Simulation summary

Within r2SCAN on HSE06 geometries, a pair made of a substitutional magnesium dopant and a substitutional boron dopant (MgC–BC) in cubic carbon (Fd$\bar{3}$m, cubic) (charge +1, spin 1, about C3v symmetry, nucleus: C with 3 C at 1.48 to 1.50 Å and 1 Mg at 1.92 Å, with the most spin, mean of 3 alike) (remark: in a test radical the isotropic part was over 25% off the all-electron value) is found to have an isotropic ¹³C hyperfine coupling a of 43.7 MHz and an axial ¹³C hyperfine coupling b (A∥ = a + 2b) of 24.5 MHz.